1. Σ9 (111)/(-1-15) asymmetrical [1-10] tilt grain boundary in fcc iridium: r2SCAN minimum Ir–Ir separation 2.53 Å